Calculated properties

gas-phase reaction TaCl5(NCMe) → TaCl5 + MeCN, NCMe: acetonitrile / a collision-limit estimate on ωB97M(2)//PBE0-D3(BJ) (remark: not checked against measurements) / upper limit of log10 k∞ (k∞ in s⁻¹) at 200 °C: 8.4 / upper limit of log10 k∞ (k∞ in s⁻¹) at 300 °C: 10.0 / upper limit of log10 k∞ (k∞ in s⁻¹) at 400 °C: 11.0
the gas-phase reaction ZrCl3(Me-amd) → ZrCl3 + Me-amd, Me-amd: N,N'-dimethylacetamidinato / a collision-limit estimate on CCSD(T)//PBE0-D3(BJ) (remark: not checked against measurements; the program warned about an electronic state) / upper limit of log10 k∞ (k∞ in s⁻¹) at 200 °C: -32.6 / upper limit of log10 k∞ (k∞ in s⁻¹) at 300 °C: -23.6 / upper limit of log10 k∞ (k∞ in s⁻¹) at 400 °C: -17.3
the gas-phase reaction Cu(acac)(NCMe) → Cu(acac) + MeCN, NCMe: acetonitrile, acac: acetylacetonato / a collision-limit estimate on r²SCAN-D4//PBE0-D3(BJ) (remark: not checked against measurements) / upper limit of log10 k∞ (k∞ in s⁻¹) at 200 °C: 0.6
the gas-phase reaction WCp2H2 → WCpH2 + Cp / a collision-limit estimate on ωB97M-V//PBE0-D3(BJ) (remark: not checked against measurements; unsure, as CCSD(T) disagrees; a ground state's spin is unsure) / upper limit of log10 k∞ (k∞ in s⁻¹) at 200 °C: -33.6 / upper limit of log10 k∞ (k∞ in s⁻¹) at 300 °C: -23.7 / upper limit of log10 k∞ (k∞ in s⁻¹) at 400 °C: -16.7
gas-phase reaction RhCp(CO)(NCMe) → RhCp(CO) + MeCN, NCMe: acetonitrile / a collision-limit estimate on ωB97M(2)//PBE0-D3(BJ) (remark: not checked against measurements; a ground state's spin is unsure) / upper limit of log10 k∞ (k∞ in s⁻¹) at 200 °C: 2.0
gas-phase reaction TaMe5 → TaMe4 + Me / a collision-limit estimate on ωB97M-V//PBE0-D3(BJ) (remark: not checked against measurements) / upper limit of log10 k∞ (k∞ in s⁻¹) at 200 °C: -6.6 / upper limit of log10 k∞ (k∞ in s⁻¹) at 300 °C: -2.2 / upper limit of log10 k∞ (k∞ in s⁻¹) at 400 °C: 0.9
gas-phase reaction Ru(CO)4(NCMe) → Ru(CO)4 + MeCN, NCMe: acetonitrile / a collision-limit estimate on r²SCAN-D4//PBE0-D3(BJ) (remark: not checked against measurements) / upper limit of log10 k∞ (k∞ in s⁻¹) at 200 °C: 8.3 / upper limit of log10 k∞ (k∞ in s⁻¹) at 300 °C: 10.0 / upper limit of log10 k∞ (k∞ in s⁻¹) at 400 °C: 11.2
gas-phase reaction Ti(C5Me5)H3 → Ti(C5Me5)H2 + H / a collision-limit estimate on PBE0-D3(BJ) (remark: not checked against measurements; a structure keeps a stray imaginary mode) / upper limit of log10 k∞ (k∞ in s⁻¹) at 200 °C: -8.1 / upper limit of log10 k∞ (k∞ in s⁻¹) at 300 °C: -3.7 / upper limit of log10 k∞ (k∞ in s⁻¹) at 400 °C: -0.5
gas-phase reaction ZrCp(OH)3 → ZrCp(OH)2 + OH / a collision-limit estimate on r²SCAN-D4//PBE0-D3(BJ) (remark: not checked against measurements) / upper limit of log10 k∞ (k∞ in s⁻¹) at 200 °C: -35.5 / upper limit of log10 k∞ (k∞ in s⁻¹) at 300 °C: -26.3 / upper limit of log10 k∞ (k∞ in s⁻¹) at 400 °C: -19.8
the gas-phase reaction GaBr3(py) → GaBr3 + pyridine, py: pyridine / a collision-limit estimate on ωB97M-V//PBE0-D3(BJ) (remark: not checked against measurements) / upper limit of log10 k∞ (k∞ in s⁻¹) at 200 °C: 3.5 / upper limit of log10 k∞ (k∞ in s⁻¹) at 300 °C: 6.1 / upper limit of log10 k∞ (k∞ in s⁻¹) at 400 °C: 7.9
gas-phase reaction [CaMe2]2 → 2 CaMe2 / a collision-limit estimate on PBE0-D3(BJ) (remark: not checked against measurements) / upper limit of log10 k∞ (k∞ in s⁻¹) at 200 °C: -4.1 / upper limit of log10 k∞ (k∞ in s⁻¹) at 300 °C: 0.0 / upper limit of log10 k∞ (k∞ in s⁻¹) at 400 °C: 2.9
gas-phase reaction Al(SiCl3)Cl2 → AlCl2 + SiCl3 / a collision-limit estimate on ωB97M(2)//PBE0-D3(BJ) (remark: not checked against measurements) / upper limit of log10 k∞ (k∞ in s⁻¹) at 200 °C: -13.2 / upper limit of log10 k∞ (k∞ in s⁻¹) at 300 °C: -7.6 / upper limit of log10 k∞ (k∞ in s⁻¹) at 400 °C: -3.6
gas-phase reaction TaF5(AsH3) → TaF5 + AsH3 / a collision-limit estimate on ωB97M-V//PBE0-D3(BJ) (remark: not checked against measurements) / upper limit of log10 k∞ (k∞ in s⁻¹) at 200 °C: 12.4
the gas-phase reaction Ga(SiCl3)Cl2 → GaCl2 + SiCl3 / a collision-limit estimate on ωB97M(2)//PBE0-D3(BJ) (remark: not checked against measurements) / upper limit of log10 k∞ (k∞ in s⁻¹) at 400 °C: -2.8
gas-phase reaction LaCp2(SiMe3) → LaCp2 + SiMe3 / a collision-limit estimate on ωB97M-V//PBE0-D3(BJ) (remark: not checked against measurements) / upper limit of log10 k∞ (k∞ in s⁻¹) at 200 °C: -6.4 / upper limit of log10 k∞ (k∞ in s⁻¹) at 300 °C: -1.8 / upper limit of log10 k∞ (k∞ in s⁻¹) at 400 °C: 1.5